formula & space group & case & functional & remark & result \\
\hline
amorphous oxide of Ga and Zn in the atomic ratio 1:2 & - & Ga atom (with a share of the trapped electrons; neighbours O at 1.86, 1.89 and 1.97 Å; nearest metal Zn at 2.35 Å; 3.22 Å from the defect) at an O vacancy holding one H (charge -1; as H on metal; the missing O was bonded to 2 Ga and 1 Zn; nearest metals Zn at 1.6 Å, Ga at 1.8 Å, Zn at 3.0 Å, Ga at 3.2 Å and Zn at 3.3 Å) & HSE06 ΔSCF on r2SCAN geometries & not checked against measurements; a learned potential made the glass; metals trap two of the electrons, and in HSE06 such forms are almost never as stable as charge +1; without the cell's charged background, about 0.2 eV higher per unit of positive charge & XPS chemical shift ΔEb of the Ga 2p level relative to its mean in the defect-free film -0.55 eV \\
Ti(OMe)4 adsorbed on bare Si(100), with buckled dimers (p(2×2)) & - & associative (non-dissociative) adsorption at 0.85 nm⁻² & r2SCAN+rVV10 & - & Bader charge on the adsorbate (net, positive for electron loss) -0.47 e; adsorption-induced vacuum level shift -1.31 eV \\
gas-phase ion-pair formation e⁻ + Hf(MeCp)2Me(OMe) → Hf(MeCp)2Me⁺ + OCH3⁻ + e⁻ & - & - & B2GP-PLYP-D3(BJ)//ωB97X-D3(BJ) & not checked against measurements & Eth (thermochemical, 0 K) 8.64 eV \\
adsorbate-free Al (111) facet & - & C atom (bonded to 2 O and C, and to Al of the surface) of intact adsorbed acetic acid, 0.91 nm⁻² coverage & PBEsol ΔSCF on r2SCAN+rVV10 geometries & not checked against measurements & C 1s XPS chemical shift vs. C bonded to 2 O and C in AcOH vapor with the adsorbate-free substrate's work function added -4.43 eV \\
product complex of the vapor-phase ligand redistribution SiCl4 + AlI3 → SiCl3I + AlClI2 & - & total electron spin 0 & r2SCAN-D4//ωB97X-D3(BJ) & not checked against measurements & ΔH(298 K) relative to separated reactants -15.5 kJ mol⁻¹ \\
amorphous MgSiO3 & - & reaction Si-O + NH3 → Si-NH2 + H-O of one molecule with one Si-O bond, mean over 3 typical bonds & r2SCAN+rVV10 & barely checked against measurements; a learned potential made the glass; probably about 0.2 eV too low, to judge by coupled cluster on molecules; the search is unsure in glasses with a metal; at some sites the attacked bond doesn't fully break & transition-state energy relative to the gas-phase molecule and pristine glass 2.57 eV \\
missing O atom near the interface of amorphous HfO2 with amorphous InGa3Zn2O8 & - & at a depth of 0.1 Å in amorphous HfO2 from interface 2 & HISS & one site in one model; one charge is only metastable; the defect moves or rebonds away from this site; a lower structure may be missing; the same calculation in HSE06 missed its lab check & (+2/+1) charge transition level above the a-InGa3Zn2O8 VBM 5.04 eV; (+2/0) charge transition level above the a-InGa3Zn2O8 VBM 4.14 eV \\
cluster of 2 Rh atoms on Ta(110) & - & most favorable adsorption geometry found, cluster unreacted with the surface & PBEsol & the same calculation in r2SCAN+rVV10 missed its lab check & energy gain per atom on clustering of isolated adatoms (positive if clustering is favorable) -0.05 eV; dissociation energy for loss of one atom as an isolated adatom -0.11 eV; excess energy per atom relative to the bulk metal -0.68 eV; energy released per atom on forming the adsorbed cluster from free gas-phase atoms (positive if exothermic) 7.35 eV \\
(101) surface of α-cristobalite SiO2 with a single-silanol density of 4.9 nm⁻² & - & etch step (*O)3Hf(OH) + HCl(g) → (*O)3HfCl + H2O(g) (HCl replacing OH; Hf in place of the reacting Si atom), supercell cross-section 1.63 nm² & r2SCAN+rVV10 & this method missed its lab check on barriers; a higher saddle may lie on the way; the saddle covers only a later part of the step; the saddle covers only part of the step & activation energy of the reverse reaction starting from the adsorbed products 0.11 eV \\
zinc-blende SiGe & F-43m & P on Ge's site next to a vacancy of Si, an ordered alloy, charge -1, spin 1, about C3v symmetry, nucleus: Si with 4 Ge at 2.40 to 2.43 Å, 2.43 Å from the atom with the most spin, mean of 6 alike & PBEsol on HSE06 geometries & the ground state is unsure; the isotropic part lacks core polarization & A_iso(²⁹Si) -13.5 MHz; b(²⁹Si) (A∥ = a + 2b) -2.87 MHz \\
indium gallium zinc oxide InGaZnO4 & P2/m, #10 & O_{i} center, Ga and Zn ordered in rows, charge -2, C1 symmetry, atom: the defect's O, with 1 Ga and 3 Zn as neighbours & PBEsol at r2SCAN's lattice & the defect has a further local mode, which wasn't calculated; may depend on the cell's size and k-points & Einstein frequency along the stiffest axis (all other atoms fixed) 574 cm-1 \\
intermetallic Ru2Al3 & I4/mmm, #139 & random distribution of aluminum vacancies, defect-to-lattice-site ratio 12.0:100, corresponding to 20% of the aluminum positions & LDA on PBEsol geometries & the lattice partly rebuilt itself on relaxing; a cell changed shape, which a film might not allow; not fully relaxed & N(EF) 0.55 states/(eV atom) \\
w-Al0.75Sc0.25N with 6.25% Hf and 2.08% compensating vacancies on the cation sublattice & - & (0001) film, equibiaxial strain -2%, one SQS realization (Al32Sc12Hf3N48), single polarization domain & LDA & not checked against measurements & C11 315 GPa; C12 174 GPa; C13 137 GPa; C33 229 GPa; C44 90 GPa \\
zinc-blende InP & F-43m & Ge on P's site & HSE06 & - & Ge–In nearest-neighbour bond length for charge 0 2.56 Å; off-center distance of the Ge dopant, charge state 0 0.04 Å; Ge–In nearest-neighbour bond length for charge -1 2.55 Å; off-center distance of the Ge dopant, charge state -1 0.02 Å \\
gaseous Rh(OH)2⁺ & - & cation of: dihydroxorhodium & ωB97M-V//ωB97X-D3(BJ) & a ground state's spin is unsure & spin multiplicity of the ground state 1 \\
the gas-phase dissociation ZrOBr2 → ZrBr2 + O & - & - & ωB97M-V//ωB97X-D3(BJ) & not checked against measurements & bond dissociation energy (BDE) at 0 K 7.56 eV \\
N2H4 on Mo(110) with 2.9 preadsorbed (CH3)3CN per nm² & - & cell cross-section 1.75 nm^2 & r2SCAN+rVV10//rev-vdW-DF2 & the same calculation in rev-vdW-DF2 missed its lab check on clean surfaces; the clean surface's cell may differ in width & E_ads − E_ads(clean surface), positive if weaker 0.73 eV \\
a 3-atom Mn cluster on bare Ge(100), with buckled dimers (p(2×2)) & - & lowest form found, including any reaction with the surface & rev-vdW-DF2 & the same calculation in r2SCAN+rVV10 missed its lab check; an atom lies within the surface; may include a change of the surface itself; it reacts with the surface, and a lower structure may well be missing & energy gain per atom on clustering of isolated adatoms (positive if clustering is favorable) 0.33 eV \\
titanium silicide TiSi2 & Fddd, #70 & freestanding 0.43-nm-thick (001)-oriented thin film, a < b < c, 2 atomic layers thick, T = 300 K, transport along [100] & PBEsol on rescaled r2SCAN geometries & not checked against measurements & width-normalised Sharvin conductance GSh/W 4.80 G₀/nm; ballistic conductance normalised to cross-sectional area 0.876 ×10¹⁵ S/m²; (G_bal/A)/(G_bal/A)_bulk 1.30; fraction of bulk conductivity at the same constant scattering time 0.960 \\
hydroxylated wurtzite ZnO(0001), with 5.6 bridging OH per nm² & - & O atom (in CH4InO; bonded to H and In, and to Zn of the surface) of the adsorbed product of the step O-InMe2* + H2O → O-InMe(OH)* + CH4 (earlier: InMe3 binds at O-H and loses Me as CH4), coverage 0.92 per nm² & r2SCAN on r2SCAN+rVV10 geometries & the slab has an unscreened polarization field; the product may have lower forms & Bader charge on O in the ground state -1.30 e; atoms-in-molecules (AIM) charge on O with the core vacancy present and its charge counted -0.84 e; Bader electrons gained by the adsorbate upon core-hole creation (overestimates the charge transfer) 0.25 \\
gas-phase dissociative ionization e⁻ + GaMe(CF3) → Ga(CF3)⁺ + CH3 + 2 e⁻ & - & - & B2GP-PLYP-D3(BJ)//ωB97X-D3(BJ) & not checked against measurements & Eth (thermochemical, 0 K) 9.78 eV \\
β-Si3N4(0001) surface terminated with 6.0 NH2 and 6.0 NH per nm² & - & band of the scissor of CH2 bonded to C and N (mixed with the antisymmetric deformation of CH3 bonded to N; 2 modes per cell) at the reacting site after the step N-H* + Hf(NEtMe)4 → N-Hf(NEtMe)3* + HNEtMe, supercell cross-section 1.5 nm² & PBEsol & not checked against measurements; the product may have lower forms & out-of-plane IR intensity per cell 2.2 km/mol \\
one Cd atom on suspended graphene containing a single C vacancy & - & adsorbed state, relaxed & r2SCAN+rVV10 & this method missed its lab check & perpendicular distance from the mid-plane of the sheet 2.25 Å \\
gaseous SiH2(SH) & - & name: dihydrido(sulfanyl)silicon & ωB97X-D3(BJ) & - & Hirshfeld charge q(Si) 0.19 e; Hirshfeld charge q per single-atom H ligand on the central Si -0.06 e; net charge on the sulfhydryl group from Hirshfeld population analysis -0.06 e; spin population (Hirshfeld) of the silicon atom 0.74; Hirshfeld spin population on each terminal H atom bonded to the central Si 0.04; Hirshfeld spin population on the sulfanyl ligand 0.15 \\